Computed values

When Au at an Cu site in a-Cu50Zr50 (site average) is calculated with r2SCAN meta-GGA (remark: not checked against measurements; a learned potential made the glass; some hops end in hardly any well; sites were chosen for an easy hop of the host's atom), the barrier to hop into a neighbouring Cu vacancy is 0.85 eV.